* wurtzite GaN with Sr on 4.17% of the cation sites and Ge on 4.17% of the cation sites, stress-free, one quasi-random Ga44Sr2Ge2N48 cell, uniform polarization reversal through the layered hexagonal structure: PBEsol (remark: not checked against measurements) polarisation switching barrier 451.8 meV per formula unit, energy offset of the reversed-polarization state from the starting state, without dopant migration 2.4 meV per formula unit, P$_s$ = ΔP/2 along the c axis 131.2 μC cm⁻²
* polar Pca2₁ phase of HfO$_2$ with 6.25 cat.% Sc and compensating vacancies on 1.56% of O sites, (001) layer, 0% biaxial strain, one quasi-random Hf$_{30}$Sc$_2$O$_{63}$ structure, lowest polarization-inversion path found with no constraint on the path, 32 formula units: r2SCAN+rVV10 (remark: not checked against measurements; the path passes a structure below both polar states) polarisation switching barrier 33.2 meV per formula unit
* wurtzite AlN with 8.33% Zn and 8.33% Zr on the cation sublattice, ε = -1% (biaxial), (0001) film, Al$_{40}$Zn$_4$Zr$_4$N$_{48}$ SQS supercell, collective wurtzite-to-wurtzite inversion via the layered-hexagonal geometry: r2SCAN+rVV10 (remark: not checked against measurements) polarisation switching barrier 428.9 meV per formula unit, energy offset of the reversed-polarization state from the starting state, without dopant migration 2.4 meV per formula unit, P$_s$ = ΔP/2 along the c axis 130.4 μC cm⁻²
* polar Pca2₁ phase of Hf$_{0.5}$Zr$_{0.5}$O$_2$ with 3.12 cat.% Zn and compensating vacancies on 1.56% of O sites, (001) thin film, in-plane biaxial strain 0%, one Zr$_{16}$Hf$_{15}$ZnO$_{63}$ quasirandom supercell, homogeneous ferroelectric switching with the path passing through the tetragonal polymorph: HSE06 on r2SCAN+rVV10 geometries (remark: not checked against measurements) polarisation switching barrier 45.6 meV per formula unit
* polar Pca2₁ phase of ZrO$_2$ with 6.25 cat.% In and compensating vacancies on 1.56% of O sites, (111) thin film, in-plane biaxial strain 0%, one Zr$_{30}$In$_2$O$_{63}$ quasirandom supercell, homogeneous ferroelectric switching with the path passing through the tetragonal polymorph: LDA (remark: not checked against measurements) polarisation switching barrier 25.8 meV per formula unit, energy offset of the reversed-polarization state from the starting state, without dopant migration 1.2 meV per formula unit, P$_s$ = ΔP/2 along the c axis 52.0 μC cm⁻²
* wz-AlN containing Mg and Zr at overall cation-site fractions of 12.5% and 12.5%, with both dopants limited to every other (0001) cation layer, mechanically free, Al$_{36}$Mg$_6$Zr$_6$N$_{48}$ cell, lowest of the unconstrained pathways found for reversing the polarization of 48 formula units: LDA (remark: not checked against measurements) polarisation switching barrier 73.2 meV per formula unit
* polar o-ZrO$_2$ with 6.25% of the cations replaced by Sn, +2% biaxially strained (111) film, disorder represented by a single Zr$_{30}$Sn$_2$O$_{64}$ SQS, concerted polarization flip, polar and spacer layers exchanging roles: HSE06 on r2SCAN+rVV10 geometries (remark: not checked against measurements; may be too low, as this method's own top may lie elsewhere; another path to the same state is lower) polarisation switching barrier 18.1 meV per formula unit
* Pca2_1 HfO$_2$ with 12.5 cat.% La filling consecutive cation layers one by one along the a axis and compensating V_O on 3.12% of O sites, mechanically free, Hf$_{28}$La$_4$O$_{62}$ cell, lowest of the unconstrained pathways found for reversing the polarization of 32 formula units: r²SCAN (remark: not checked against measurements) polarisation switching barrier 52.0 meV per formula unit
* w-Al$_{0.67}$Sc$_{0.33}$N:(Hf,C) with Hf substituting 4.17% of cations and C substituting 4.17% of anions, fully relaxed, one Al$_{30}$Sc$_{16}$Hf$_2$C$_2$N$_{46}$ SQS, uniform switching through the layered hexagonal (P6_3/mmc) structure: r2SCAN+rVV10 (remark: not checked against measurements) polarisation switching barrier 75.5 meV per formula unit, energy offset of the reversed-polarization state from the starting state, without dopant migration 7.5 meV per formula unit, P$_s$ = ΔP/2 along the c axis 101.6 μC cm⁻²
* polar orthorhombic (Pca21) ZrO2 with Lu on 6.25% of the cation sites and compensating vacancies on 1.56% of the O sites, (001) film at +2% biaxial strain, one quasi-random Zr30Lu2O63 cell, lowest unconstrained path found for polarization reversal in 32 formula units: PBEsol (remark: not checked against measurements; the path passes a structure below both polar states) polarisation switching barrier 10.9 meV per formula unit
* polar orthorhombic (Pca21) HfO2 with Pr on 6.25% of the cation sites and compensating vacancies on 1.56% of the O sites, stress-free, one quasi-random Hf30Pr2O63 cell, uniform polarization reversal with the polar and spacer layers swapping roles: r2SCAN+rVV10 (remark: not checked against measurements; another path to the same state is lower) polarisation switching barrier 86.4 meV per formula unit
* polar orthorhombic (Pca21) ZrO2 with Ge on 3.12% of the cation sites and Ce on 3.12% of the cation sites, stress-free, one quasi-random Zr30GeCeO64 cell, uniform polarization reversal with oxygen crossing the cation planes, through Pbcm: r²SCAN (remark: not checked against measurements) polarisation switching barrier 148.4 meV per formula unit, energy offset of the reversed-polarization state from the starting state, without dopant migration 1.2 meV per formula unit, P$_s$ = ΔP/2 along the c axis 73.7 μC cm⁻²